With DFT-r2SCAN, we obtain for Ti₃Rh₂Ir (space group P4/mmm, #123) a ratio of absorption cross-section to particle volume for a small sphere suspended in water at wavelengths of 400 to 700 nm of 9.9 μm²/μm³ and a ratio of absorption cross-section to particle volume for a small sphere suspended in water at wavelengths of 700 to 1350 nm of 5.0 μm²/μm³.

Calculations on Pd₅Pt₂Cu₅ (space group C2/m, #12) with DFT-r2SCAN yield a ratio of absorption cross-section to particle volume for a small sphere suspended in water at wavelengths of 400 to 700 nm of 17 μm²/μm³ and a ratio of absorption cross-section to particle volume for a small sphere suspended in water at wavelengths of 700 to 1350 nm of 3.7 μm²/μm³.

Calculations on CrIrBe₄ (space group F4̄3m, #216) with DFT-r2SCAN yield a ratio of absorption cross-section to particle volume for a small sphere suspended in water at wavelengths of 400 to 700 nm of 9.0 μm²/μm³ and a ratio of absorption cross-section to particle volume for a small sphere suspended in water at wavelengths of 700 to 1350 nm of 5.1 μm²/μm³.

Calculations on LiRu₂Ga₃ (space group Cmmm, #65) with DFT-r2SCAN yield a ratio of absorption cross-section to particle volume for a small sphere suspended in water at wavelengths of 400 to 700 nm of 17 μm²/μm³ and a ratio of absorption cross-section to particle volume for a small sphere suspended in water at wavelengths of 700 to 1350 nm of 7.4 μm²/μm³.

With DFT-r2SCAN, we obtain for Mg5Ni (space group C2/m) a ratio of absorption cross-section to particle volume for a small sphere suspended in water at wavelengths of 400 to 700 nm of 9.4 μm²/μm³ and a ratio of absorption cross-section to particle volume for a small sphere suspended in water at wavelengths of 700 to 1350 nm of 3.2 μm²/μm³.

Calculations on Ni2CuSb (space group Fm-3m) with DFT-r2SCAN yield a ratio of absorption cross-section to particle volume for a small sphere suspended in water at wavelengths of 400 to 700 nm of 17 μm²/μm³ and a ratio of absorption cross-section to particle volume for a small sphere suspended in water at wavelengths of 700 to 1350 nm of 12 μm²/μm³.

Calculations on MnNiPtAl (space group F4̄3m, #216) with DFT-r2SCAN yield a ratio of absorption cross-section to particle volume for a small sphere suspended in water at wavelengths of 400 to 700 nm of 22 μm²/μm³ and a ratio of absorption cross-section to particle volume for a small sphere suspended in water at wavelengths of 700 to 1350 nm of 8.8 μm²/μm³.

With DFT-r2SCAN, we obtain for Sr₃In (space group P4/mmm, #123) a ratio of absorption cross-section to particle volume for a small sphere suspended in water at wavelengths of 400 to 700 nm of 52 μm²/μm³ and a ratio of absorption cross-section to particle volume for a small sphere suspended in water at wavelengths of 700 to 1350 nm of 7.1 μm²/μm³.

Calculations on BaAu₂Zn₃ (space group C2/m, #12) with DFT-r2SCAN yield a ratio of absorption cross-section to particle volume for a small sphere suspended in water at wavelengths of 400 to 700 nm of 22 μm²/μm³ and a ratio of absorption cross-section to particle volume for a small sphere suspended in water at wavelengths of 700 to 1350 nm of 3.6 μm²/μm³.

Calculations on Na₂GaAs₂ (space group C2/m, #12) with DFT-r2SCAN yield a ratio of absorption cross-section to particle volume for a small sphere suspended in water at wavelengths of 400 to 700 nm of 8.1 μm²/μm³ and a ratio of absorption cross-section to particle volume for a small sphere suspended in water at wavelengths of 700 to 1350 nm of 5.2 μm²/μm³.

With DFT-r2SCAN, we obtain for Ca₂Pt₃GaGe₄ (space group P4̄m2, #115) a ratio of absorption cross-section to particle volume for a small sphere suspended in water at wavelengths of 400 to 700 nm of 22 μm²/μm³ and a ratio of absorption cross-section to particle volume for a small sphere suspended in water at wavelengths of 700 to 1350 nm of 6.5 μm²/μm³.

With DFT-r2SCAN, we obtain for BaAuAl2 (space group R3m) a ratio of absorption cross-section to particle volume for a small sphere suspended in water at wavelengths of 400 to 700 nm of 22 μm²/μm³ and a ratio of absorption cross-section to particle volume for a small sphere suspended in water at wavelengths of 700 to 1350 nm of 8.5 μm²/μm³.

Calculations on RhPdSi₂ (space group Pmc2₁, #26) with DFT-r2SCAN yield a ratio of absorption cross-section to particle volume for a small sphere suspended in water at wavelengths of 400 to 700 nm of 10 μm²/μm³ and a ratio of absorption cross-section to particle volume for a small sphere suspended in water at wavelengths of 700 to 1350 nm of 5.8 μm²/μm³.

Calculations on Pt4GaSi (space group P4/mmm) with DFT-r2SCAN yield a ratio of absorption cross-section to particle volume for a small sphere suspended in water at wavelengths of 400 to 700 nm of 18 μm²/μm³ and a ratio of absorption cross-section to particle volume for a small sphere suspended in water at wavelengths of 700 to 1350 nm of 4.5 μm²/μm³.

With DFT-r2SCAN, we obtain for Ca₂LaMg₉ (space group R3̄m, #166) a ratio of absorption cross-section to particle volume for a small sphere suspended in water at wavelengths of 400 to 700 nm of 22 μm²/μm³ and a ratio of absorption cross-section to particle volume for a small sphere suspended in water at wavelengths of 700 to 1350 nm of 3.6 μm²/μm³.

Calculations on SrCa₁₂Zn₆ (space group Im3̄, #204) with DFT-r2SCAN yield a ratio of absorption cross-section to particle volume for a small sphere suspended in water at wavelengths of 400 to 700 nm of 64 μm²/μm³ and a ratio of absorption cross-section to particle volume for a small sphere suspended in water at wavelengths of 700 to 1350 nm of 4.4 μm²/μm³.

With DFT-r2SCAN, we obtain for Nb₂V₃Ge (space group R3̄m, #166) a ratio of absorption cross-section to particle volume for a small sphere suspended in water at wavelengths of 400 to 700 nm of 12 μm²/μm³ and a ratio of absorption cross-section to particle volume for a small sphere suspended in water at wavelengths of 700 to 1350 nm of 4.1 μm²/μm³.

Calculations on AgCuHgSnS₄ (space group I4̄, #82) with DFT-r2SCAN yield a ratio of absorption cross-section to particle volume for a small sphere suspended in water at wavelengths of 400 to 700 nm of 9.3 μm²/μm³ and a ratio of absorption cross-section to particle volume for a small sphere suspended in water at wavelengths of 700 to 1350 nm of 3.2 μm²/μm³.

With DFT-r2SCAN, we obtain for IrZn₄ (space group I4/m, #87) a ratio of absorption cross-section to particle volume for a small sphere suspended in water at wavelengths of 400 to 700 nm of 13 μm²/μm³ and a ratio of absorption cross-section to particle volume for a small sphere suspended in water at wavelengths of 700 to 1350 nm of 5.3 μm²/μm³.

With DFT-r2SCAN, we obtain for Lu₂TlC (space group P6₃/mmc, #194) a ratio of absorption cross-section to particle volume for a small sphere suspended in water at wavelengths of 400 to 700 nm of 24 μm²/μm³ and a ratio of absorption cross-section to particle volume for a small sphere suspended in water at wavelengths of 700 to 1350 nm of 5.8 μm²/μm³.

Calculations on Y3AuC (space group Pnma) with DFT-r2SCAN yield a ratio of absorption cross-section to particle volume for a small sphere suspended in water at wavelengths of 400 to 700 nm of 21 μm²/μm³ and a ratio of absorption cross-section to particle volume for a small sphere suspended in water at wavelengths of 700 to 1350 nm of 7.4 μm²/μm³.

Calculations on La₃Pt₂Sn₄ (space group C2/m, #12) with DFT-r2SCAN yield a ratio of absorption cross-section to particle volume for a small sphere suspended in water at wavelengths of 400 to 700 nm of 15 μm²/μm³ and a ratio of absorption cross-section to particle volume for a small sphere suspended in water at wavelengths of 700 to 1350 nm of 6.7 μm²/μm³.

Calculations on La2CuZn4Ga3 (space group P-4m2) with DFT-r2SCAN yield a ratio of absorption cross-section to particle volume for a small sphere suspended in water at wavelengths of 400 to 700 nm of 16 μm²/μm³ and a ratio of absorption cross-section to particle volume for a small sphere suspended in water at wavelengths of 700 to 1350 nm of 6.1 μm²/μm³.

With DFT-r2SCAN, we obtain for Mg₇Sb (space group Fm3̄m, #225) a ratio of absorption cross-section to particle volume for a small sphere suspended in water at wavelengths of 400 to 700 nm of 7.6 μm²/μm³ and a ratio of absorption cross-section to particle volume for a small sphere suspended in water at wavelengths of 700 to 1350 nm of 3.0 μm²/μm³.